DFT-r2SCAN run on MnIr3 in No. 10 finished: E_form = -0.2 eV per atom
vdW-DF-C09 run on Ba4Pt2ZnCuSb4 in No. 44 (remark: doubtful: it includes the strain energy of another functional's geometry) finished: E_form = -0.8 eV per atom
OFR2 run on Ag2Sb in No. 225 finished: E_form = 0.1 eV per atom
rVV10 run on LuAg2 in I4/mmm finished: E_form = -0.3 eV per atom
SOGGA run on Sn3GeTe4 in No. 6 (remark: doubtful: it includes the strain energy of another functional's geometry) finished: E_form = -0.2 eV per atom
optPBE-vdW run on BaMgO2 in P3121 finished: E_form = -2.9 eV per atom
MACE-MPA-0 (machine-learned potential) run on KSeAsS in No. 9 finished: E_form = -0.7 eV per atom
DFT (LDA) run on HfZr3S8 in No. 6 (remark: doubtful: it includes the strain energy of another functional's geometry) finished: E_form = -1.7 eV per atom
PET-MAD-S 1.6 (machine-learned potential) run on Tl5Cl2Br3 in No. 12 finished: E_form = -1.1 eV per atom
PET-OMat-S (machine-learned potential) run on Rh2Ga2Sn in No. 164 finished: E_form = -0.4 eV per atom
DFT-PBEsol run on LuSbS in No. 139 finished: E_form = -1.3 eV per atom
PET-OMAD-S (machine-learned potential) run on Y6AlSn in P4/mmm finished: E_form = -0.3 eV per atom
MACE-MPA-0 (machine-learned potential) run on Pt8Pd3Au in C2/m finished: E_form = 0.0 eV per atom
DFT-PBEsol run on RaMgBiH in No. 156 finished: E_form = -0.6 eV per atom
r2SCAN+rVV10 run on Hf2PtNi in No. 38 finished: E_form = -0.8 eV per atom
MACE-MPA-0 (machine-learned potential) run on Ag2HgSnS2Se2 in No. 5 finished: E_form = -0.2 eV per atom